Calculated properties

| crystal | space group | system | functional | remark | result |
|---|---|---|---|---|---|
| Sc2ZrTiCo4 | P4/mmm | +3.6% biaxial strain in the (100) plane | r2SCAN meta-GGA | doubtful | N(E) within ~0.2 eV of EF 0.405 states/eV per atom; electron spin polarization in an energy window around EF 60.33 %; largest atomic spin magnetic moment 1.371 μB; strain energy per atom 27.91 meV per atom; mean in-plane normal stress in the tension-positive convention 7.665 GPa |
| Ag5Si | Amm2 | - | SOGGA | - | N(E) within ~0.2 eV of EF 0.317 states/eV per atom |
| ZrRuFePb | F-43m | - | DFT (PBEsol) | - | N(E) within ~0.2 eV of EF 0.256 states/eV per atom; ⟨vF⟩ 2.189 10⁵ m/s; G_VRH 85.85 GPa; E_VRH 223.3 GPa; elastic tensor component C11 296.4 GPa; elastic tensor component C12 131.9 GPa |
| BaCa3Sn2Sb4 | C2 | pressure: 4 GPa | mBEEF | - | N(E) within ~0.2 eV of EF 0.346 states/eV per atom |
| ordered Hf0.5Ti0.5Rh3 | P4/mmm | - | r2SCAN meta-GGA | - | N(E) within ~0.2 eV of EF 0.847 states/eV per atom |
| LaYBi2 | P4/mmm | - | LDA (VWN) | - | N(E) within ~0.2 eV of EF 0.139 states/eV per atom |
| TiTa2Mo | F-43m | - | LAK | - | N(E) within ~0.2 eV of EF 1.475 states/eV per atom; ⟨vF⟩ 4.414 10⁵ m/s; energy difference ΔE with respect to the Immm phase 90.16 meV per atom |
| Al5Sn3 | P4/mmm | - | DFT (PBEsol) | - | N(E) within ~0.2 eV of EF 0.440 states/eV per atom |
| Rh3Pt2Ni | P3m1 | - | WC | not the ground state | N(E) within ~0.2 eV of EF 1.924 states/eV per atom; electron spin polarization in an energy window around EF -4.58 %; largest atomic spin magnetic moment 0.747 μB |
| PtTa2S2Se4 | P3m1 | - | HSE06+D3(BJ) | - | N(E) within ~0.2 eV of EF 0.440 states/eV per atom |
| Nb5S2 | I4/mmm | - | r2SCAN+rVV10 | doubtful | N(E) within ~0.2 eV of EF 0.625 states/eV per atom |
| CaNiN (calcium nickel nitride) | P4/mmm | - | WC | - | N(E) within ~0.2 eV of EF 0.488 states/eV per atom; ⟨vF⟩ 4.663 10⁵ m/s |
| Nb5Mo4Co | P4/mmm | - | MS2 | - | N(E) within ~0.2 eV of EF 0.718 states/eV per atom |
| Bi3S4 | R-3m | - | rVV10 | - | N(E) within ~0.2 eV of EF 0.361 states/eV per atom; elastic tensor component C11 59.92 GPa; elastic tensor component C12 60.91 GPa; elastic tensor component C13 28.82 GPa; elastic tensor component C33 39.49 GPa; elastic tensor component C44 19.22 GPa |
| Th2FeSnN2As2 | P-4m2 | - | BEEF-vdW | - | N(E) within ~0.2 eV of EF 0.303 states/eV per atom; electron spin polarization in an energy window around EF -55.20 %; largest atomic spin magnetic moment 2.550 μB |
| ZrRhAl5 | P4/mmm | -2.4% biaxial strain in the (100) plane | DFT-LDA | - | N(E) within ~0.2 eV of EF 0.322 states/eV per atom; strain energy per atom 18.32 meV per atom; mean in-plane normal stress in the tension-positive convention -7.639 GPa |
| ScAu6Bi | P4/mmm | - | BEEF-vdW | - | N(E) within ~0.2 eV of EF 0.454 states/eV per atom |
| NbVSSe3 | P3m1 | - | rev-vdW-DF2 | - | N(E) within ~0.2 eV of EF 0.644 states/eV per atom; electron spin polarization in an energy window around EF -2.36 %; largest atomic spin magnetic moment 0.468 μB |
| Ir7Ga | Fm-3m | - | SCAN | doubtful | N(E) within ~0.2 eV of EF 0.764 states/eV per atom |
| MnCo2Se4 | C2/m | - | DFT (PBEsol) | - | N(E) within ~0.2 eV of EF 0.621 states/eV per atom; electron spin polarization in an energy window around EF -11.91 %; largest atomic spin magnetic moment 2.350 μB |
| Mn3Ir | P63/mmc | - | MS-PBEl | - | N(E) within ~0.2 eV of EF 1.038 states/eV per atom |
| TaZn7 | Fm-3m | +1.5% uniaxial strain along [111] | OFR2 | - | N(E) within ~0.2 eV of EF 0.277 states/eV per atom; uniaxial tensile stress (negative in compression) 2.167 GPa |
| Y3NiZn2Al3 | P-62m | +2% axial strain along [0001] at fixed cross-section | vdW-DF3-opt1 | - | N(E) within ~0.2 eV of EF 0.727 states/eV per atom; strain energy per atom 2.006 meV per atom; uniaxial tensile stress (negative in compression) 2.042 GPa |
| W2PdPtNi2 | P4mm | - | WC | - | N(E) within ~0.2 eV of EF 0.873 states/eV per atom |